First-principles data

cubic NaSr2OsS6 (#225), at a pressure of 3 GPa by DFT-PBEsol => a-axis lattice constant 9.433 Å, volumetric mass density 4.596 g/cm^3, nearest-neighbor distance averaged over all atoms 2.511 Å, minimum first-shell distance around Na 2.430 Å, longest Na bond length in the first coordination shell 2.430 Å, volumetric strain -4.700 %
trigonal SnGe2S3 (#156) by DFT-PBE => heat of formation -0.27 eV atom⁻¹
trigonal PtMoS2Te2 (#156) by DFT-PBE => theoretical band-gap energy 0.00 eV
NbTi3O8 (C2/m), -1.2% biaxial strain in the (100) plane by DFT-PBEsol => volume per atom 10.6 Å^3/atom